SrY2Te4 (space group P2/m)
functional: evGW0@r2SCAN
calculated bandgap: 1.89 eV

ordered GaTe0.5Se0.5 (space group R3m), -1.5% biaxial strain in the (0001) plane
functional: HSE06+D3
mean atomic volume: 28.0 A^3/atom

Au6Ag (space group P4/mmm)
functional: r2SCAN+rVV10
formation energy per atom: 0.04 eV/atom

ordered In0.5Ga0.5N (space group R-3m), +1.6% biaxial strain in the (10-10) plane, other dimensions held
functional: r²SCAN
E_strained − E_unstrained: 8.082 meV atom⁻¹
avg. in-plane stress (+ = tension): 7.249 GPa

Ag2TeCl6 (space group R-3)
functional: rVV10
softest optical mode frequency at q = 0 (negative if unstable): 20.70 1/cm

Cd3SSe2 (space group Cc)
functional: HSE06
formation energy per atom: -0.77 eV/atom

TiCuAl (space group Imma)
functional: HISS
average DOS within approximately ±0.2 eV of the Fermi level: 0.334 states/eV per atom
near-EF spin polarization: 7.48 %
largest local spin magnetic moment μ_spin: 1.261 μ_B

NbMo3Se8 (space group P-6m2)
functional: HSE06+D3(BJ)
formation energy per atom: -0.80 eV/atom

Pd2AgZn (space group P4/mmm)
functional: r2SCAN+D3(BJ)-ATM
formation energy per atom: -0.38 eV/atom

HfSnO4 (space group P-421m)
functional: BLYP
formation energy per atom: -2.64 eV/atom

TiSi4C5 (space group I-4), +1.2% biaxial strain in the (001) plane
functional: GGA-PBEsol
E_strained − E_unstrained: 3.035 meV atom⁻¹
avg. in-plane stress (+ = tension): 3.689 GPa

CuC4N3 (space group Ima2)
functional: sX-LDA
calculated bandgap: 4.23 eV

Rb2K2Na4Se3S (space group I4mm)
functional: r²SCAN
highest phonon frequency at q = 0 for the cell used in the calculation: 225.4 1/cm
energy relative to the composition-weighted average of RbKNa2Se2 and RbKNa2S2 in their P4mm forms: 3.587 meV atom⁻¹

Ti3In (space group Pm-3n)
functional: GGA-PBEsol
D_calc: 6.173 g/cm^3
mean nearest-neighbour (NN) spacing: 2.667 Å
a: 5.180 Å
average nearest-neighbor distance at the 12-coordinate In site: 2.896 Å

YIrCoO6 (space group P312)
functional: LDA
remark: not the ground state
magnetic moment: 0.28 μB per atom

Re2S3Se (space group Pm)
functional: vdW-DF3-opt1
mean atomic volume: 18.2 A^3/atom

PbGeSe2 (space group P4/nmm)
functional: GGA-PBEsol
formation energy per atom: -0.34 eV/atom

SnPt2S4Se2 (space group P3m1)
functional: r2SCAN+D3(BJ)
hole effective mass (harmonic mean over directions): 1.282 m0

TiRhAs (space group F-43m)
functional: evGW@r2SCAN
calculated min. direct gap: 1.910 eV

In2Al4P5As (space group P3m1)
functional: r²SCAN
softest optical mode frequency at q = 0 (negative if unstable): 44.37 1/cm
mean κ_lat (T = 300 K): 28.05 W m-1 K-1
300 K lattice thermal conductivity (LTC) transverse to the c axis: 35.78 W m-1 K-1
orientation-averaged phonon thermal conductivity at 300 K for isotopically pure material: 28.09 W m-1 K-1

Mg3ZnSi2O8 (space group Cm), +2% uniaxial strain along [001]
functional: GGA-PBEsol
mean atomic volume: 8.9 A^3/atom

TlMgInI2Br4 (space group C2)
functional: GGA-PBEsol
mean atomic volume: 34.9 A^3/atom

ordered LaZn0.5Cd0.5 (space group Pmm2)
functional: optB88-vdW
average DOS within approximately ±0.2 eV of the Fermi level: 1.026 states/eV per atom
average electron speed at the Fermi level: 2.856 10⁵ m/s

Na2Hf3ZrN6 (space group Cm)
functional: r²SCAN
mean interatomic distance between hafnium and its 6 nearest neighbouring atoms: 2.230 Å
mean interatomic distance between zirconium and its 6 nearest neighbouring atoms: 2.245 Å

Cs2KLa3Te3Se3 (space group P1)
functional: GGA-PBEsol
remark: doubtful
me*: 0.52 m0

Sc3Br2ClI6 (space group Cm)
functional: vdW-DF3-opt2
formation energy per atom: -1.57 eV/atom

Be2STe (space group I-42d), +1.2% biaxial strain in the (001) plane
functional: r²SCAN
mean atomic volume: 18.5 A^3/atom

CsKSeS (space group P3m1)
functional: HSE06
formation energy per atom: -1.03 eV/atom

MnCo2Zn4 (space group R-3m)
functional: GAM
magnetic moment: 0.87 μB per atom

BaRhPO6 (space group P312)
functional: r²SCAN
remark: without LO-TO splitting
highest Γ-point phonon frequency: 751 1/cm

Nb2CuGe (space group P4/mmm)
functional: LDA
formation energy per atom: -0.18 eV/atom

Nb2Ru (space group I4/mmm)
functional: HSEsol
ΘD (elastic): 364.1 K